First-principles data

Ti2Pd3Ag(101) slab in P4/mmm, slab thickness = 11.0 Å; mBEEF (remark: doubtful: it includes the strain energy of another functional's geometry); γ_surf 1.7 J m⁻²
RbCl2F in P4/mmm, (110) surface, 8.4 Å film; PBEsol; γ_surf 0.1 J m⁻²
YZrN2(11-20) slab in R-3m, slab thickness = 13.2 Å; mBEEF (remark: doubtful: it includes the strain energy of another functional's geometry); γ_surf 2.3 J m⁻²
Ag2S3(100) slab in Fdd2, slab thickness = 9.0 Å; WC (remark: doubtful: it includes the strain energy of another functional's geometry); γ_surf 0.4 J m⁻²
TaMo in C2/m, (100) surface, 11.9 Å film; r2SCAN; γ_surf 3.1 J m⁻²
Rh2Pt5(001) slab in C2/m, slab thickness = 12.2 Å; r2SCAN; γ_surf 2.2 J m⁻²
TiCoAl4(010) slab in Amm2, slab thickness = 3.9 Å; HSE12 (remark: doubtful: it includes the strain energy of another functional's geometry); γ_surf 1.6 J m⁻²
Pt2PdNi6(100) slab in P4_2/mnm, slab thickness = 3.8 Å; PBEsol+SOC; γ_surf 2.5 J m⁻²